{"compound": "α-cristobalite SiO2(101) with 4.9 single silanols per nm²", "system": "reaction O-Y(MeCp)2* + O3 → O-Y(MeCp)(MeCpO3)* (oxidant's insertion; following O-H* + Y(MeCp)3 → O-Y(MeCp)2* + MeCpH; the grafted Y is bonded to one O and one OH of the surface), 1.63 nm² cell", "method": "rev-vdW-DF2//r2SCAN+rVV10", "remark": "not checked against measurements; one determinant describes ozone poorly", "transition-state energy (relative to the separated reactants) [eV]": -0.58, "reverse barrier [eV]": 0.45}
{"compound": "NH2/NH-terminated β-Si3N4(0001) with 6.0 NH2 nm⁻² and 6.0 NH nm⁻²", "system": "N atom (in Cl4H3N2Si2; bonded to H, N and Si; accepting an H bond from N) of the adsorbed product of the step N-Si(SiCl3)Cl2* + N2H4 → N-Si(SiCl3)Cl(NHNH2)* + HCl (earlier: Si2Cl6 binds at N-H and loses Cl as HCl; SiCl3 = trichlorosilyl), 0.67 nm⁻² coverage", "method": "r2SCAN+rVV10", "remark": "the product may have lower forms", "bond length N-H [Å]": 1.01, "bond length N-N [Å]": 1.43, "bond length N-Si [Å]": 1.71, "hydrogen-bond length from H to its acceptor (accepted from N) [Å]": 2.40, "height above the adsorbate-free surface's top heavy atom [Å]": 2.1}
{"compound": "isolated Nb adatom at the A-type step (square microfacet) of Ag(111)", "method": "transition-state theory on r2SCAN+rVV10", "remark": "this method missed its lab check on barriers; the adatom is metastable, as it's lower once it enters or rearranges the surface; the prefactor is assumed, and may be tenfold off", "rate per path of descending the step by exchange (25 °C) [s⁻¹]": 1.3e+10, "rate per path of descending the step by exchange (100 °C) [s⁻¹]": 3.1e+10}
{"compound": "loss of one N atom from adsorbed N2O to the Mo(110) surface, leaving NO* and N*, at an oxygen precoverage of 10.7 atoms per nm²", "system": "1.12 nm² of surface per periodic cell", "method": "r2SCAN+rVV10//rev-vdW-DF2", "remark": "the same calculation in rev-vdW-DF2 missed its lab check on clean surfaces' barriers; the layer rearranges into a higher form than its reference, and a lower one may exist; the layer has a lower arrangement that the search missed; the barrier may be far too high, as the path may not begin at the reactant's lowest pose; the barrier may be far too high, as the top wasn't joined to the reactant; no saddle, as the path falls straight to the products", "energy of the proposed path's top above the separately adsorbed products [eV]": 3.30}
{"compound": "Si(111) whose top-layer Si atoms each carry one Cl", "system": "etch step Cl(g) → Cl (on the site's own Si), with the surface's Si-Si and Si-Si (the named bond) parted, and Si-Cl formed (the first reaction of Cl• near the Si-Si back bond of (*Si)2SiCl2; once the site has reacted with 1 Cl2), simulation cell with a 1.15 nm² cross-section parallel to the surface", "method": "HSE06-D3(BJ)//r2SCAN+rVV10", "remark": "not checked against measurements; an adsorbed atom starts beneath the surface; includes the strain of a crowded layer; without the halogen atom's spin-orbit coupling", "adsorption energy before reaction (negative if bound) [eV]": -0.31}
{"compound": "HfO2(-111) (monoclinic, clean surface)", "system": "Si atom (bonded to O and 3 C) of intact adsorbed SiMe3(OMe), 0.76 nm⁻² coverage", "method": "r2SCAN ΔSCF on r2SCAN+rVV10 geometries", "remark": "its lab check passed, but had no case like this", "core-level Si 2p3/2 binding energy (from the vacuum level of the adsorbate-free surface, calibrated to one measured line) [eV]": 106.81}
{"compound": "hydroxylated wurtzite ZnO(10-10), with 3.0 terminal OH, 3.0 bridging OH and 3.0 H2O per nm²", "system": "C atom (in C9H24HfN3; bonded to 2 H, N and C; one of 3 alike) of the adsorbed product of the step O-H* + Hf(NEtMe)4 → O-Hf(NEtMe)3* + HNEtMe, coverage 0.75 per nm²", "method": "PBEsol ΔSCF on r2SCAN+rVV10 geometries", "remark": "its lab check passed, but had no case like this; the product may have lower forms", "core-level C 1s binding energy (from the vacuum level of the adsorbate-free surface, calibrated to one measured line) [eV]": 290.04}
{"compound": "NbAl3 (niobium trialuminide)", "space_group": "I4/mmm", "system": "Y_Nb", "method": "r²SCAN", "remark": "not checked against measurements", "solution energy (against bulk Y and bulk Nb) [eV]": 1.54}
{"compound": "bare Cu(111)", "system": "surface Cu atom (bonded to 9 Cu, and to C of the adsorbate; level with the adsorbate-free surface's top heavy atom; one of 3 alike) beside intact adsorbed C2H5, coverage 1.14 per nm²", "method": "RPBE ΔSCF on r2SCAN+rVV10 geometries", "core-level Cu 2p3/2 binding energy (from the Fermi level, calibrated to one measured line) [eV]": 932.63, "core-level Cu 2p3/2 binding-energy shift (relative to the substrate's own line) [eV]": -0.18}
{"compound": "bare anatase TiO2(101)", "system": "surface O atom (bonded to 2 Ti, and to Hf of the adsorbate; level with the adsorbate-free surface's top heavy atom; one of 3 alike) beside the adsorbed product of the step Hf(NMe2)3* → Hf(NMe2)2* + NMe2* (earlier: Hf(NMe2)4 dissociates at its bond to NMe2), coverage 0.86 per nm²", "method": "r2SCAN ΔSCF on r2SCAN+rVV10 geometries", "remark": "its lab check passed, but had no case like this; the product may have lower forms", "core-level O 1s binding energy (from the vacuum level of the adsorbate-free surface, calibrated to one measured line) [eV]": 535.58, "core-level O 1s binding-energy shift (relative to the substrate's own line) [eV]": 0.00, "initial-state part of the O 1s shift (relative to the substrate's own line) [eV]": -0.18, "final-state (screening) part of the O 1s shift (relative to the substrate's own line) [eV]": 0.18}
{"compound": "amorphous In-Ga-Zn oxide (In:Ga:Zn = 3:1:1)", "system": "O atom (bonded to 1 In and 3 Ga; 2.58 Å from the defect) at an O vacancy holding one H (charge +1; as H on metal; the missing O was bonded to 1 In and 2 Ga; nearest metals Ga at 1.9 Å, Ga at 2.2 Å, In at 2.8 Å, In at 3.4 Å and In at 3.5 Å)", "method": "LAK on r2SCAN geometries", "remark": "such values missed their lab check; a learned potential made the glass", "quadrupole coupling C_Q of ¹⁷O [MHz]": 2.06}
{"compound": "α-gallium mononitride", "system": "Sn_Ga-F_i associate, charge +1, spin 1/2, about C1 symmetry, nucleus: F with 1 Ga at 1.90 Å, 1 N at 2.16 Å and 1 Sn at 2.23 Å, part of the defect, 2.16 Å from the atom with the most spin", "method": "PBEsol on HSE06 geometries", "net spin on the atom (in its Voronoi cell) [electrons]": 0.071}
{"compound": "TiN(100) surface without adsorbates", "system": "one impact of a neutral 50 eV Ar atom, incident at 75° from the normal, on a line that passes 1.63 Å from N at the top and 1.45 Å from Ti 0.2 Å below the top, slab at 0 K, depths below the host's highest atom, negative above it", "method": "r2SCAN molecular dynamics", "remark": "one trajectory, not a mean", "kinetic energy of the slab (at 0.8 fs) [eV]": 0.00, "kinetic energy of the slab (at 5 fs) [eV]": 0.00, "kinetic energy of the slab (at 9.2 fs) [eV]": 0.00, "kinetic energy of the slab (at 13.4 fs) [eV]": 0.00, "kinetic energy of the slab (at 17.6 fs) [eV]": 0.00, "kinetic energy of the slab (at 21.8 fs) [eV]": 0.00}
{"compound": "amorphous oxide of Ga and Zn in the atomic ratio 1:5", "system": "Zn atom (bonded to 4 O at 1.93 to 2.01 Å), pristine structure from quench run 5", "method": "HSE06 on r2SCAN geometries", "remark": "such values missed their lab check; a learned potential made the glass", "quadrupole coupling C_Q of ⁶⁷Zn [MHz]": 19.5}
{"compound": "interstitial C at the Σ5 (310)[001] symmetric tilt grain boundary in θ-CuAl2", "system": "1.1 at/nm² of solute", "method": "r²SCAN", "remark": "not checked against measurements; may include another fault beside the boundary", "segregation energy from the same sort of site in bulk CuAl2 (negative if bound) (most stable site) [eV]": -0.29}
{"compound": "TiC (titanium(IV) carbide)", "space_group": "Fm-3m", "system": "Cd_Ti", "method": "RPBE on r2SCAN geometries", "remark": "not checked against measurements", "solution energy (against bulk Cd and bulk Ti) [eV]": 7.69}